First-principles data

compound; space group; method; theoretical density [g/cm^3]; energy above the convex hull of competing phases [meV/atom]; cohesion energy [eV/atom]; density of states at the Fermi level [per eV per atom]
TaNi2Se3; P2_1/m, No. 11; r2SCAN+rVV10; 7.72; 14; 4.98; 0.47